Computed values

| formula | space group | theory | speed of sound (shear waves, polycrystal) [km s⁻¹] | Debye characteristic temperature from elastic data [K] |
|---|---|---|---|---|
| YCuAg3Zn2 | Fmm2 | PET-OMat-S (machine-learned potential) | 1.596 | 206.2 |
| Zr$_{6}$Ni$_{2}$ON | C2/m | PET-OMAD-S (machine-learned potential) | 3.132 | 415.8 |
| BeCd$_{2}$S$_{2}$Se | Imm2 | vdW-DF2 | 2.224 | 256.0 |
| La$_{4}$Se$_{3}$SCl$_{4}$ | Pm | SevenNet-l3i5 (machine-learned potential) | 2.058 | 234.5 |